1. Ag₄ZnGa₄ in I4/mmm, no. 139: r2SCAN PDOS(EF) of silver 4d orbitals per eV per atom of Ag 0.054, PDOS(EF) of zinc 3d orbitals per eV per atom of Zn 0.006, PDOS(EF) of gallium 4s orbitals per eV per atom of Ga 0.11, PDOS(EF) of gallium 4p orbitals per eV per atom of Ga 0.28
2. RbGdTeS in R3m: r2SCAN+rVV10 conduction-band effective mass 0.71 m0
3. ScZrCuZn in F4̄3m, no. 216: r2SCAN mean Bader atomic volume of scandium 11.6 Å^3, mean Bader atomic volume of zirconium 17.2 Å^3, mean Bader atomic volume of copper 21.0 Å^3, mean Bader atomic volume of zinc 21.4 Å^3
4. BaMgZnS3 in Cmcm: r2SCAN V/N 22.3 Å3/atom
5. ZrTiIn2 in P4/mmm: r2SCAN Ti–In nearest-neighbor distance 3.03 angstrom, first-neighbor distance r(Zr–Zr) 3.06 angstrom
6. VRu₃ in P6₃/mmc, no. 194: r2SCAN average QTAIM charge of V 1.16 e, average QTAIM charge of Ru -0.39 e
7. C₉H₁₆ClNO₅ in P1̄, no. 2: r2SCAN+rVV10 conduction-band effective mass 2.90 m0
8. Cr2P5O15 in P2/c: r2SCAN+U Vzz at the Cr nucleus 3.56 ×10²¹ V/m², η of the EFG at Cr 0.28, magnitude of the Cr quadrupole coupling constant 12.9 MHz, highest ν_NQR(Cr) 6.53 MHz
9. TiVSb in I4/mmm, no. 139: r2SCAN average QTAIM charge of Ti 1.13 e, average QTAIM charge of V 0.43 e, average QTAIM charge of Sb -1.56 e
10. Ti5TaIn2 in I4/mmm: r2SCAN In 5p orbital occupancy per atom 2.6, EF-referenced center of mass of the occupied In 5p partial DOS -2.56 eV
11. NiPt₂ in P3̄m1, no. 164: r2SCAN interband ε2 averaged over 800–2500 nm 55
12. UAuGe in P63/mmc: r2SCAN largest magnetic moment from the spin density integrated over an atomic sphere 2.56 μB, stabilization energy of the best altermagnetic state over the best competing magnetic state -99 meV per magnetic atom
13. Ta₆GaSb in Pm3̄, no. 200: r2SCAN unscreened free-carrier plasma energy ħω_p 3.91 eV, lowest-energy plasmon 20.03 eV, solar-weighted absorptance of an optically thick sample 43 %, visible transmittance T_vis at a film thickness of 10 nm 18 %, interband ε2 averaged over 800–2500 nm 32
14. Tl₂ScGaI₆ in R3, no. 146: r2SCAN+rVV10 mean Bader atomic volume of thallium 35.7 Å^3, mean Bader atomic volume of scandium 11.5 Å^3, mean Bader atomic volume of gallium 23.0 Å^3, mean Bader atomic volume of iodine 48.8 Å^3
15. C2H3ClCuN in Pnma: r2SCAN+rVV10 electron effective mass along the a axis 0.73 m0, electron effective mass along the b axis 1.4 m0, electron effective mass along [001] 32 m0
16. Sr₂Pd₃Sb₂As in Immm, no. 71: r2SCAN V/N 23.7 Å3/atom